First-principles data

We ran r2SCAN on HSE06 geometries on a nearest-neighbor F<sub>i</sub>–S<sub>O</sub> pair in baddeleyite-type HfO<sub>2</sub> (charge 0, spin 1/2, on the O site with 3 Hf at a mean 2.08 Å, about C1 symmetry, nucleus: Hf with 7 O at 2.10 to 2.25 Å and 1 S at 2.55 Å, 2.55 Å from the atom with the most spin) (remark: this charge is never the stable one) and found that its net spin on the atom (in its Voronoi cell) is -0.002 electrons.
When a nearest-neighbor Si<sub>C</sub>–B<sub>C</sub> pair in 4H-SiC (P6<sub>3</sub>mc) (4H polytype, charge 0, spin 1/2, on the quasi-cubic site of C and the quasi-cubic site of C, about C1 symmetry, nucleus: Si with 2 C at 1.85 Å, 1 B at 1.92 Å and 1 Si at 2.19 Å, 1.92 Å from the atom with the most spin) is calculated with DD-PBE0 on HSE06 geometries, the net spin on the atom (in its Voronoi cell) is 0.116 electrons.